Calculations on the reaction Si-N + HBr → Si-Br + H-N of one molecule with one Si-N bond in Si2N2O in non-crystalline form (at one 1.73 Å bond picked for a low transition state, with the attacked Si bonded to 1 O and 3 N, and the leaving N to 3 Si at angles of 93° and 156° to the bond) with PBE0-D3(BJ) on r2SCAN+rVV10 geometries (remark: a learned potential made the glass; the highest of 2 saddles; the attacked bond doesn't fully break; a higher saddle may lie on the way) yield a theoretical Eg(Γ) at the transition state of 4.94 eV.
With PBE0-D3(BJ) on r2SCAN+rVV10 geometries, we obtain for the reaction Si-N + NH3 → Si-NH2 + H-N of one molecule with one Si-N bond in hydrogenated amorphous silicon carbonitride (SiCN:H) with 39% H (modelled as Si36N22C28H54) (at one 1.77 Å bond picked as typical, with the attacked Si bonded to 1 N and 3 C, and the leaving N to 3 Si at angles of 113° and 119° to the bond) (remark: the glass is a bond-switching model) a theoretical Γ-point band gap of the cell before the molecule is introduced of 5.49 eV, a theoretical cell bandgap at the Γ point with the molecule adjacent, prior to reaction of 5.44 eV, a theoretical Eg(Γ) at the transition state of 5.19 eV and a theoretical Γ–Γ gap of the periodic cell in the product configuration of 5.39 eV.
Calculations on the reaction Si-CH3 + HBr → Si-Br + CH4 of one molecule with one Si-CH3 bond in organosilicate glass (SiCOH) with two methyl groups to three Si (modelled as Si27C18O45H54) (at one 1.85 Å bond picked for a low product, with the attacked Si bonded to 3 O and 1 C, and the leaving C to 3 H and 1 Si at angles of 111°, 111° and 111° to the bond) with PBE0-D3(BJ) on r2SCAN+rVV10 geometries (remark: the glass is a bond-switching model) yield a theoretical Γ-point band gap of the cell before the molecule is introduced of 7.97 eV, a theoretical cell bandgap at the Γ point with the molecule adjacent, prior to reaction of 7.53 eV, a theoretical Eg(Γ) at the transition state of 4.81 eV and a theoretical Γ–Γ gap of the periodic cell in the product configuration of 7.79 eV.
With r2SCAN+rVV10, we obtain for the reaction Hf-O + H2 → Hf-H + H-O of one molecule with one Hf-O bond in HfSiO4 in non-crystalline form (at one 2.24 Å bond picked as typical, with the attacked Hf bonded to 6 O, and the leaving O to 1 Si and 2 Hf at angles of 104° and 127° to the bond) (remark: a learned potential made the glass; the attacked bond doesn't fully break) a theoretical Eg(Γ) at the transition state of 4.79 eV and a theoretical Γ–Γ gap of the periodic cell in the product configuration of 4.53 eV.
With PBE0-D3(BJ) on r2SCAN+rVV10 geometries, we obtain for the reaction Si-N + HF → Si-F + H-N of one molecule with one Si-N bond in SiN:H (Si-rich, amorphous, H content 13 at.%, model Si52N56H16) (at one 1.71 Å bond picked as typical, with the attacked Si bonded to 1 H and 3 N, and the leaving N to 3 Si at angles of 115° and 118° to the bond) (remark: the glass is a bond-switching model; the attacked bond doesn't fully break) a theoretical Eg(Γ) at the transition state of 4.07 eV and a theoretical Γ–Γ gap of the periodic cell in the product configuration of 4.07 eV.
With PBE0-D3(BJ) on r2SCAN+rVV10 geometries, we obtain for the reaction Si-Si + H2 → Si-H + H-Si of one molecule with one Si-Si bond in amorphous hydrogenated silicon carbide (a-SiC:H) containing 42 at.% hydrogen (Si40C44H60 model) (at one 2.41 Å bond picked as typical, with the attacked Si bonded to 3 C and 1 Si, and the leaving Si to 3 C and 1 Si at angles of 100°, 104° and 118° to the bond) (remark: the glass is a bond-switching model) a theoretical Γ-point band gap of the cell before the molecule is introduced of 4.57 eV and a theoretical Γ–Γ gap of the periodic cell in the product configuration of 4.61 eV.
With r2SCAN+rVV10, we obtain for the reaction Si-N + HCl → Si-Cl + H-N of one molecule with one Si-N bond in amorphous SiOCN with 11 at.% H (Si40O40N18C10H14 model) (at one 1.74 Å bond picked as typical, with the attacked Si bonded to 3 O and 1 N, and the leaving N to 1 H and 2 Si at angles of 107° and 139° to the bond) (remark: the glass is a bond-switching model) a theoretical Γ-point band gap of the cell before the molecule is introduced of 4.89 eV and a theoretical cell bandgap at the Γ point with the molecule adjacent, prior to reaction of 4.88 eV.
Calculations on the reaction Si-OH + HCl → Si-Cl + H2O of one molecule with one Si-OH bond in amorphous SiO2 containing one OH for every six silicon atoms (simulated as Si36O75H6) (at one 1.61 Å bond picked for a low transition state, with the attacked Si bonded to 4 O, and the leaving O to 1 H and 1 Si at an angle of 125° to the bond) with r2SCAN+rVV10 (remark: the glass is a bond-switching model) yield a theoretical Γ-point band gap of the cell before the molecule is introduced of 6.21 eV, a theoretical cell bandgap at the Γ point with the molecule adjacent, prior to reaction of 5.90 eV and a theoretical Γ–Γ gap of the periodic cell in the product configuration of 6.19 eV.
With PBE0-D3(BJ) on r2SCAN+rVV10 geometries, we obtain for the reaction Si-O + H2 → Si-H + H-O of one molecule with one Si-O bond in methylated silica glass (SiCOH) with three Si atoms per methyl group (simulation cell Si30C10O55H30) (at one 1.62 Å bond picked for a low transition state, with the attacked Si bonded to 4 O, and the leaving O to 2 Si at an angle of 122° to the bond) (remark: the glass is a bond-switching model) a theoretical Γ-point band gap of the cell before the molecule is introduced of 8.08 eV, a theoretical cell bandgap at the Γ point with the molecule adjacent, prior to reaction of 8.14 eV, a theoretical Eg(Γ) at the transition state of 8.04 eV and a theoretical Γ–Γ gap of the periodic cell in the product configuration of 8.12 eV.
Calculations on the reaction Si-N + NH3 → Si-NH2 + H-N of one molecule with one Si-N bond in Hf2Si2O5N2 in non-crystalline form (at one 1.7 Å bond picked as typical, with the attacked Si bonded to 2 O and 2 N, and the leaving N to 3 Si at angles of 122° and 123° to the bond) with r2SCAN+rVV10 (remark: a learned potential made the glass; the attacked bond doesn't fully break) yield a theoretical Γ–Γ gap of the periodic cell in the product configuration of 3.23 eV.
Calculations on the reaction Si-N + H2 → Si-H + H-N of one molecule with one Si-N bond in Si3N4 in non-crystalline form (at one 1.66 Å bond picked for a low transition state and for a low product, with the attacked Si bonded to 4 N, and the leaving N to 2 Si at an angle of 113° to the bond) with PBE0-D3(BJ) on r2SCAN+rVV10 geometries (remark: a learned potential made the glass; the attacked bond doesn't fully break) yield a theoretical Eg(Γ) at the transition state of 4.58 eV and a theoretical Γ–Γ gap of the periodic cell in the product configuration of 4.93 eV.